PBEsol run on tetragonal ordered Na0.5Li0.5BaNb2O6 (space group I4/mmm) (remark: doubtful: the cell and its end members may not have kept one structure) finished: energy of mixing from NaBaNb2O6 and LiBaNb2O6 in the P4/mmm structure = -0.043 meV/atom